Computed values

the aqueous equilibrium [GeF5(OH)]²⁻ + HF ⇌ [GeF6]²⁻ + H2O was studied in ωB97M-V/SMD//B3LYP-D4 with 12 explicit outer waters (remark: not checked against measurements, and ωB97M-V/SMD's mean absolute error on binding constants is 1.8 log units), where its log10 of the equilibrium constant at 25 °C equals 4.6 and its standard Gibbs energy of reaction at 25 °C equals -26.4 kJ/mol. Within HSE06 on r2SCAN+rVV10 geometries, tetragonal P42/nmc Hf0.5Zr0.5O2 with Sb substituting 12.5% of the cation sites and charge-compensating vacancies on 3.12% of the O sites (0 GPa, Hf14Zr14Sb4O62 quasirandom supercell, single configuration) (remark: not checked against measurements; the tetragonal cell is distorted, and is tetragonal only on average) is found to have a calculated band gap (counting any defect levels) of 3.83 eV. Al(C2H5)Cl adsorbed on Al-terminated RuAl(100) was studied in rev-vdW-DF2, where its shortest bond from adsorbate Al to surface Ru equals 2.43 Å, its shortest bond from adsorbate Al to surface Al equals 2.81 Å, its shortest bond from adsorbate Cl to surface Al equals 2.46 Å, its Al-C bond length within the adsorbate equals 1.98 Å, its longest C-H bond length within the adsorbate equals 1.11 Å and its C-C bond length within the adsorbate equals 1.54 Å. The reaction O-H* + MoCp2H2 → O-MoH2(C5H5)* + CpH (MoCp2H2 = bis(cyclopentadienyl)dihydridomolybdenum) at a full inhibitor layer of (dimethylamino)trimethylsilane (bound by SiMe3(NMe2) + H* → SiC3H9* + C2H7N; 2.7 per nm²), less one molecule per cell, on a-Al2O3 (7.2 OH/nm²) (lateral cell area: 1.11 nm²) was studied in HSE06-D3(BJ)//r2SCAN+rVV10 (remark: not checked against measurements; one patch of a glass that a learned potential made; the slab has a lower form), where its transition-state energy (relative to the separated reactants) equals 1.44 eV, its activation barrier (from the adsorbed state) equals 2.46 eV, its shift of the transition-state energy by the inhibitor (inhibited less uninhibited surface, each at its best site) equals 0.79 eV, its reaction energy (from the separated reactants to the adsorbed products) equals 0.65 eV and its reaction energy (from the separated reactants to the separated products) equals 0.70 eV. Ta(NH)Cl adsorbed on (10-11)-oriented ε-TaN terminated by nitrogen atoms was studied in rev-vdW-DF2, where its net Bader charge on the adsorbate equals -0.33 e, its work function change on adsorption (one adsorbate per 1.12 nm²) equals 0.30 eV and its highest harmonic wavenumber of the adsorbate equals 3330 cm-1. Within HSE06 on r2SCAN geometries, a Ga atom (neighbours O at 1.82, 1.83 and 1.89 Å; H at 1.63 Å; nearest metal Ga at 3.11 Å; 1.63 Å from the defect) at an O vacancy holding one H (charge +1; as H on metal; the missing O was bonded to 1 Ga and 3 Zn; nearest metals Ga at 1.8 Å, Zn at 1.9 Å, Zn at 2.9 Å, Zn at 3.1 Å and Ga at 3.3 Å) in amorphous InGaZnO4 cooled from the melt at 3 K/ps (remark: such values missed their lab check; a learned potential made the glass; includes a lasting rearrangement of the glass) is found to have a quadrupole coupling C_Q of ⁷¹Ga of 14.5 MHz and a field-gradient asymmetry η of 0.76. a 6-atom Rh cluster on bare TiN(100) (lowest form found, unreacted with the surface) was studied in r2SCAN+rVV10 (remark: this method missed its lab check; a larger cell may hold a lower, longer shape), where its binding energy per atom against isolated adatoms (positive if bound) equals 0.79 eV, its energy to detach one atom as an isolated adatom equals 0.85 eV, its energy per atom relative to the bulk metal equals 1.23 eV, its binding energy per atom against free atoms (positive if bound) equals 4.55 eV, its energy to split into adsorbed clusters of 4 and 2 atoms equals 1.75 eV and its energy to split into adsorbed clusters of 3 and 3 atoms equals 1.81 eV. Within LAK on r2SCAN geometries, an O atom (bonded to 3 In at 2.12 to 2.20 Å) in amorphous InGaZnO_x (In/Ga/Zn molar ratio 10/1/1) (quenched structure 1, no defects) (remark: such values missed their lab check; a learned potential made the glass) is found to have a quadrupole coupling C_Q of ¹⁷O of -4.17 MHz.